Computed values

At the rev-vdW-DF2 level, TiWMoSi6 (space group #42) shows a near-Fermi-level density of states (DOS, window half-width ≈ 0.2 eV) of 0.328 states/eV per atom. At the GGA-PBEsol level, NbMo3 (space group #65) shows a near-Fermi-level density of states (DOS, window half-width ≈ 0.2 eV) of 0.504 states/eV per atom and an avg. Fermi velocity vF of 7.231 10⁵ m/s. According to GGA-PBEsol, ZrAgGe (space group I4/mmm) (+1% uniaxial strain along [110]) has a near-Fermi-level density of states (DOS, window half-width ≈ 0.2 eV) of 0.288 states/eV per atom, a strain energy of 1.365 meV per atom and a uniaxial stress σ (positive in tension) of 2.569 GPa. At the GGA-PBE level, Ge2SiC (space group #115) (under biaxial strain of +2% in the (001) plane) shows a near-Fermi-level density of states (DOS, window half-width ≈ 0.2 eV) of 0.063 states/eV per atom, a strain energy of 7.696 meV per atom and an average in-plane stress (tensile positive) of 3.579 GPa. According to GGA-PBE, VSi (space group #38) (+1% [001] uniaxial strain, lateral dimensions fixed) has a near-Fermi-level density of states (DOS, window half-width ≈ 0.2 eV) of 0.572 states/eV per atom and an avg. Fermi velocity vF of 4.294 10⁵ m/s. According to GGA-PBEsol, CsCl-type RuAl (at a pressure of 6 GPa) has a near-Fermi-level density of states (DOS, window half-width ≈ 0.2 eV) of 0.761 states/eV per atom and an avg. Fermi velocity vF of 5.760 10⁵ m/s. At the GGA-PBEsol level, WSe3 (space group #129) (remark: doubtful: it relaxed to a cell whose proportions differ from the given one's by over 8%) shows a near-Fermi-level density of states (DOS, window half-width ≈ 0.2 eV) of 0.342 states/eV per atom, an elastic stiffness c11 of 82.91 GPa, an elastic stiffness c12 of 50.84 GPa, an elastic stiffness c13 of 10.40 GPa, an elastic stiffness c33 of 16.18 GPa and an elastic stiffness c44 of -0.51 GPa. According to optB88-vdW, Ni3Cu3Sn2 (space group #6) (under biaxial strain of -1.5% in the (001) plane) has a near-Fermi-level density of states (DOS, window half-width ≈ 0.2 eV) of 0.488 states/eV per atom. According to RPBE, L11 NiCu (space group #166) (remark: doubtful) has a near-Fermi-level density of states (DOS, window half-width ≈ 0.2 eV) of 0.831 states/eV per atom. At the GGA-PBEsol level, TaNb3C2N2 (space group #25) shows a near-Fermi-level density of states (DOS, window half-width ≈ 0.2 eV) of 0.538 states/eV per atom. According to GGA-PBE, Au (space group Fm-3m) has a near-Fermi-level density of states (DOS, window half-width ≈ 0.2 eV) of 0.282 states/eV per atom, an avg. Fermi velocity vF of 13.47 10⁵ m/s, an isotropically averaged Drude plasma energy of 8.976 eV and a product of resistivity and electron mean free path, averaged over directions of 8.350 10⁻¹⁶ Ω m². Experimentally, it has a plasma energy of 9 eV. According to r²SCAN, FeAu4 (space group #166) has a near-Fermi-level density of states (DOS, window half-width ≈ 0.2 eV) of 0.530 states/eV per atom, a spin polarisation in the vicinity of the Fermi level of -50.22 % and a largest atomic spin magnetic moment of 3.271 Bohr magnetons. At the WC level, ordered Ta0.5Nb0.5N (space group #187) (remark: doubtful) shows a near-Fermi-level density of states (DOS, window half-width ≈ 0.2 eV) of 0.069 states/eV per atom. According to r²SCAN+D4, TmCuAs2 (space group #129) (remark: not the ground state) has a near-Fermi-level density of states (DOS, window half-width ≈ 0.2 eV) of 1.019 states/eV per atom, a spin polarisation in the vicinity of the Fermi level of -64.81 % and a largest atomic spin magnetic moment of 1.633 Bohr magnetons. According to GGA-PBEsol, YCrGe3 (space group #194) (ferromagnetic order) has a near-Fermi-level density of states (DOS, window half-width ≈ 0.2 eV) of 0.360 states/eV per atom, a spin polarisation in the vicinity of the Fermi level of -46.45 % and a largest atomic spin magnetic moment of 1.394 Bohr magnetons. According to rSCAN, Se (space group #221) has a near-Fermi-level density of states (DOS, window half-width ≈ 0.2 eV) of 0.489 states/eV per atom and an avg. Fermi velocity vF of 15.96 10⁵ m/s. According to MS2, rock-salt HgTe (space group #225) has a near-Fermi-level density of states (DOS, window half-width ≈ 0.2 eV) of 0.585 states/eV per atom and an avg. Fermi velocity vF of 7.918 10⁵ m/s. At the rSCAN level, PbRu2SnO6 (space group P4/mmm) (at 8 GPa) (remark: doubtful: the k-mesh, or the interpolation on it, may be too coarse) shows a near-Fermi-level density of states (DOS, window half-width ≈ 0.2 eV) of 0.899 states/eV per atom. According to GGA-PBEsol, Sr2HfMnO6 (space group #123) (Pmmm initial structure) (remark: doubtful) has a near-Fermi-level density of states (DOS, window half-width ≈ 0.2 eV) of 0.143 states/eV per atom and a spin polarisation in the vicinity of the Fermi level of 94.78 %. At the revTPSS level, FeCo2Ni (space group #123) (under biaxial strain of -0.5% in the (100) plane) shows a near-Fermi-level density of states (DOS, window half-width ≈ 0.2 eV) of 0.811 states/eV per atom, an avg. Fermi velocity vF of 3.420 10⁵ m/s, a spin polarisation in the vicinity of the Fermi level of -62.53 % and a largest atomic spin magnetic moment of 2.644 Bohr magnetons. At the r²SCAN+rVV10 level, 1T-PtTe2 (under biaxial strain of -1% in the (10-10) plane) shows a near-Fermi-level density of states (DOS, window half-width ≈ 0.2 eV) of 0.402 states/eV per atom. According to GGA-PBEsol, L10 NiFe (space group #123) (under biaxial strain of +1% in the (110) plane) has a near-Fermi-level density of states (DOS, window half-width ≈ 0.2 eV) of 0.632 states/eV per atom, an avg. Fermi velocity vF of 4.533 10⁵ m/s, a spin polarisation in the vicinity of the Fermi level of -27.77 %, a largest atomic spin magnetic moment of 2.533 Bohr magnetons, a strain energy of 1.550 meV per atom and an average in-plane stress (tensile positive) of 2.240 GPa. In the lab, unstrained Fe0.5Ni0.5 (alloy, Fm-3m) shows an ordered moment of 2.6 μB (for Fe, neutron diffraction and magnetometry). According to LAK, CuSbSe2 (space group R3m) has a near-Fermi-level density of states (DOS, window half-width ≈ 0.2 eV) of 0.306 states/eV per atom and an avg. Fermi velocity vF of 3.233 10⁵ m/s. At the revTPSS level, Ti2ZrN3 (space group I4/mmm) shows a near-Fermi-level density of states (DOS, window half-width ≈ 0.2 eV) of 0.379 states/eV per atom.